First-principles data

According to HSEsol, K$_3$P (P6$_3$/mmc) has an energy of formation of -0.25 eV per atom.

According to HSE06, CsHO (Cmc2$_1$) has a calculated least direct gap of 5.62 eV.

According to r2SCAN+rVV10, Cs2GeI4 (Fmm2) has a volume of 46.3 Å³ per atom.

According to PBE, Cu3B4S8 (P-4) has a volume of 14.8 Å³ per atom.

According to r2SCAN+rVV10, O$_4$SiSr$_2$ (I4/mmm) has an energy of formation of -3.15 eV per atom. Experimentally, O4SiSr2 (phase not stated) has a formation enthalpy of -2304.5 kJ/mol (298 K).

According to PBE, V3In (P63/mmc) has a density of 7.05 g/cm³, a cohesive energy of 4.47 eV/atom and a states at Fermi level of 1.40 per eV per atom.

According to r2SCAN, Be$_2$LuSi$_2$ (I4/mmm) has a net moment of 0.00 μB per atom.

At the r2SCAN level, BK$_3$P$_2$ (Immm) shows an energy of formation of -0.54 eV per atom.